Formula & Case & Theory & Remark & Pair binding energy for Ti_Hf⁰ + V_Hf²⁻ ⇌ (Ti_Hf-V_Hf)²⁻ (energy cost of separating the pair) [eV] \\
\hline
monoclinic HfO2 & Ti at the Hf position complexed with a Hf vacancy & HSE06 & the host may rearrange around Ti_Hf–v_Hf(-2); Ti_Hf–v_Hf can rearrange into a lower defect; the host may rearrange around v_Hf(-2) & 0.63 \\